First-principles data

formula & space group & case & functional & remark & result \\
\hline
Sc$_{4}$SnN$_{2}$Se & P$\bar{6}$m2 & at the lattice parameters of Sc$_{4}$SnC$_{2}$Se & GGA-PBEsol & doubtful & 300 K lattice-scattering resistivity along c 432.8 micro-ohm cm \\
Sc$_{4}$IrPd$_{3}$ & P4/mmm & - & r2SCAN meta-GGA & - & 300 K lattice-scattering resistivity along c 11.34 micro-ohm cm; electron-phonon interaction constant lambda 0.260; mean free path of electrons at room temperature 9.530 nm \\
SrPtAs & I4$_{1}$md & - & r2SCAN meta-GGA & - & 300 K lattice-scattering resistivity along c 45.73 micro-ohm cm; mean free path of electrons at room temperature 5.408 nm \\
VP & P63/mmc & started as wurtzite & r2SCAN meta-GGA & doubtful: two programs disagree under PBEsol & 300 K lattice-scattering resistivity along c 17.78 micro-ohm cm; electron-phonon interaction constant lambda 0.387 \\
BaMgAu$_{2}$Zn$_{2}$ & P$\bar{3}$m1 & - & r2SCAN meta-GGA & doubtful & 300 K lattice-scattering resistivity along c 102.0 micro-ohm cm \\
Y3Pd2Ga & P4/mmm & - & r2SCAN meta-GGA & doubtful & 300 K lattice-scattering resistivity along c 32.02 micro-ohm cm \\
Ta4VCN4 & P3m1 & - & r2SCAN meta-GGA & doubtful & 300 K lattice-scattering resistivity along c 438.4 micro-ohm cm \\
ordered Hf$_{0.5}$Zr$_{1.5}$TaN$_{3}$ & P$\bar{6}$m2 & at the lattice parameters of HfTa$_{2}$Nb$_{3}$N$_{6}$ & GGA-PBEsol & doubtful & 300 K lattice-scattering resistivity along c 16.74 micro-ohm cm \\
CdSc$_{4}$C$_{2}$S & P$\bar{6}$m2 & - & GGA-PBEsol & doubtful & 300 K lattice-scattering resistivity along c 460.4 micro-ohm cm \\
BaMgAu2Si2 & P-3m1 & - & GGA-PBEsol & doubtful & 300 K lattice-scattering resistivity along c 81.27 micro-ohm cm \\
NbTiC & P4/nmm & - & r2SCAN meta-GGA & - & 300 K lattice-scattering resistivity along c 174.3 micro-ohm cm; electron-phonon interaction constant lambda 0.566; mean free path of electrons at room temperature 3.455 nm \\
BaPdP & P6$_{3}$/mmc & at the lattice parameters of BaCuP & r2SCAN meta-GGA & doubtful & 300 K lattice-scattering resistivity along c 339.8 micro-ohm cm \\
Zr$_{4}$SnC$_{2}$Se & P$\bar{6}$m2 & - & GGA-PBEsol & doubtful & 300 K lattice-scattering resistivity along c 53.69 micro-ohm cm \\
SrAgSn & P6$_{3}$/mmc & at the lattice parameters of BaAgSn & GGA-PBEsol & doubtful & 300 K lattice-scattering resistivity along c 229.5 micro-ohm cm \\
Ta$_{2}$SiP & P4mm & - & GGA-PBEsol & doubtful: two programs disagree under PBEsol & 300 K lattice-scattering resistivity along c 52.62 micro-ohm cm \\
SrAgP & P$\bar{6}$m2 & - & GGA-PBEsol & doubtful & 300 K lattice-scattering resistivity along c 129.7 micro-ohm cm; electron-phonon interaction constant lambda 0.254; mean free path of electrons at room temperature 6.801 nm \\